First-principles data

rhombohedral Fe4CoGa2 (No. 166), (0001)-oriented surface by DFT-r2SCAN → surface energy γ 1.65 J m-2
tetragonal TiOSe (No. 87), (110)-oriented surface by r2SCAN+rVV10 → surface energy γ 0.44 J m-2
tetragonal MgTi2Ta2O10 (No. 136) by DFT-HSE06 → calculated minimum vertical gap between the valence and conduction bands 4.02 eV, calculated energy gap including spin-orbit interaction 3.88 eV, density ρ 6.50 g/cm³, E_hull (compound itself excluded from the hull) 26 meV per atom
Ge4TeO11 (P-1), (010) surface by DFT-r2SCAN → surface energy γ 0.98 J m-2
stannite Ag2ZnSiSe4 (I-42m), temperature: 600, bands: hse06, carriers: holes, doping: 19 by r2SCAN's bands fitted to HSE06's (with spin-orbit coupling) → HSE06 band gap of the underlying bands, including spin–orbit coupling 1.39 eV
Pb2P2Se6 (R-3), temperature: 600, bands: hse06, carriers: holes, doping: 19 by strained cells' levels (r2SCAN, without spin-orbit coupling) → hole deformation potential 2.0 eV
KPt2Be2 (I4/mmm) by DFT-r2SCAN → density ρ 7.55 g/cm³, E_hull (compound itself excluded from the hull) 183 meV per atom, atomisation energy per atom 4.39 eV atom⁻¹, DOS at the Fermi level 0.21 per eV per atom
triclinic Cs7Cu7O12(O2)2 (No. 2), (101)-oriented surface by r2SCAN+U (remark: perhaps lowered by a distortion) → surface energy γ 0.22 J m-2